1. PbSiP2 (R3m), at 8 GPa: rVV10 calculated energy band gap 0.00 eV
2. hexagonal TaNbN2 (P-6m2), (0001) biaxial strain, ε = +2%: PBE calculated energy band gap 0.00 eV
3. A15 Ta3Au: rSCAN calculated energy band gap 0.00 eV; vs experiment: band gap = 0 eV (A15, a metal, no gap)
4. brookite TiO2, ε_biax = +1% in the (001) plane, all other strains zero: PBE calculated energy band gap 2.31 eV; vs experiment: unstrained TiO2 (brookite, Pbca): band gap = 3.2 eV (approximate)